compound & space group & system & theory & remark & classical capture barrier from the configuration-coordinate curves (electron capture at charge 0) [eV] \\
\hline
monoclinic HfO$_2$ & P2$_1$/c & (Nb$_\text{Hf}$ + H$_\text{i}$) complex, net magnetization 0 μB (q = 0), 1 μB (q = -1) & DD-r²SCAN & from an extrapolated curve; such barriers missed their lab check, and real ones can be far lower & 0.27 \\